Calculated properties

According to hybrid DFT (HSE06), C3H10N9NaO5 (space group #7) has a calculated smallest valence-to-conduction band separation at the same k-point of 4.18 eV and a calculated fundamental gap including spin–orbit effects of 4.07 eV. According to hybrid DFT (HSE06), La3IrO7 (space group #63) has a calculated smallest valence-to-conduction band separation at the same k-point of 1.38 eV. According to hybrid DFT (HSE06), Rb2NpNb3O12 (space group R-3m) has a calculated smallest valence-to-conduction band separation at the same k-point of 2.59 eV, a calculated fundamental gap including spin–orbit effects of 2.26 eV and a calculated smallest direct gap including spin–orbit coupling (SOC) of 2.26 eV. At the hybrid DFT (HSE06) level, C14H10O8 (space group #15) shows a calculated smallest valence-to-conduction band separation at the same k-point of 2.05 eV and a calculated fundamental gap including spin–orbit effects of 2.02 eV. According to hybrid DFT (HSE06), Ce3CI5 (space group P-1) has a calculated smallest valence-to-conduction band separation at the same k-point of 0.77 eV. At the hybrid DFT (HSE06) level, (AsCl4)(AsF6) (space group #85) shows a calculated smallest valence-to-conduction band separation at the same k-point of 4.91 eV and a calculated fundamental gap including spin–orbit effects of 4.85 eV. At the hybrid DFT (HSE06) level, Sr9Cu2Zn4O14 (space group #12) shows a calculated smallest valence-to-conduction band separation at the same k-point of 3.68 eV and a calculated fundamental gap including spin–orbit effects of 3.61 eV. According to hybrid DFT (HSE06), Li2NpN2 (space group #164) has a calculated smallest valence-to-conduction band separation at the same k-point of 2.44 eV. According to DFT (r2SCAN), SrCu2CdF8 (space group #82) has a calculated smallest valence-to-conduction band separation at the same k-point of 1.95 eV. At the hybrid DFT (HSE06) level, Cs2VBr4F2 (space group #12) shows a calculated smallest valence-to-conduction band separation at the same k-point of 2.43 eV. According to hybrid DFT (HSE06), ordered Cs0.25Rb0.5K0.25Au (space group #166) has a calculated smallest valence-to-conduction band separation at the same k-point of 1.72 eV, a calculated fundamental gap including spin–orbit effects of 0.35 eV and a calculated smallest direct gap including spin–orbit coupling (SOC) of 1.27 eV. According to hybrid DFT (HSE06), Na4CaSi2Te6 (space group C2) has a calculated smallest valence-to-conduction band separation at the same k-point of 2.73 eV, a calculated fundamental gap including spin–orbit effects of 2.49 eV and a calculated smallest direct gap including spin–orbit coupling (SOC) of 2.61 eV. According to hybrid DFT (HSE06), Sr2PdSn2O8 (space group #12) has a calculated smallest valence-to-conduction band separation at the same k-point of 3.86 eV, a calculated fundamental gap including spin–orbit effects of 3.83 eV and a calculated smallest direct gap including spin–orbit coupling (SOC) of 3.86 eV. According to DFT (r2SCAN), AgCuHfSe3 (space group #63) has a calculated smallest valence-to-conduction band separation at the same k-point of 0.57 eV and a calculated fundamental gap including spin–orbit effects of 0.52 eV. According to hybrid DFT (HSE06), MoTeSe (space group #160) has a calculated smallest valence-to-conduction band separation at the same k-point of 1.70 eV, a calculated fundamental gap including spin–orbit effects of 1.14 eV and a calculated smallest direct gap including spin–orbit coupling (SOC) of 1.51 eV. According to hybrid DFT (HSE06), LiCuP2O6 (space group #15) has a calculated smallest valence-to-conduction band separation at the same k-point of 4.27 eV and a calculated fundamental gap including spin–orbit effects of 4.06 eV.